| Compound | Symmetry | Functional | Result |
|---|---|---|---|
| SmBi2O4Br | P4/mmm | r²SCAN | avg. Bader charge (Sm) 2.25 e; avg. Bader charge (Bi) 1.87 e; avg. Bader charge (O) -1.31 e; avg. Bader charge (Br) -0.72 e |
| SnGe2Te2Se | Cmc21 | r²SCAN+rVV10 | avg. Bader charge (Sn) 0.74 e; avg. Bader charge (Ge) 0.48 e; avg. Bader charge (Te) -0.47 e; avg. Bader charge (Se) -0.76 e |
| Fr2PuI6 | Fm-3m, no. 225 | r²SCAN+U | avg. Bader charge (Fr) 0.86 e; avg. Bader charge (Pu) 1.86 e; avg. Bader charge (I) -0.60 e |
| NbRhIr4 | Cmmm, no. 65 | r²SCAN | avg. Bader charge (Nb) 1.64 e; avg. Bader charge (Rh) -0.26 e; avg. Bader charge (Ir) -0.35 e |
| BaSrPd | Imma | r²SCAN | avg. Bader charge (Ba) 0.97 e; avg. Bader charge (Sr) 0.86 e; avg. Bader charge (Pd) -1.83 e |
| Hf3AuGa3 | C2/m, no. 12 | r²SCAN | avg. Bader charge (Hf) 1.45 e; avg. Bader charge (Au) -1.52 e; avg. Bader charge (Ga) -0.94 e |
| ZnGaBi | F-43m, no. 216 | r²SCAN | avg. Bader charge (Zn) 0.10 e; avg. Bader charge (Ga) 0.09 e; avg. Bader charge (Bi) -0.19 e |
| LiGeSbSe3 | P3m1 | r²SCAN | avg. Bader charge (Li) 0.90 e; avg. Bader charge (Ge) 0.74 e; avg. Bader charge (Sb) 1.03 e; avg. Bader charge (Se) -0.89 e |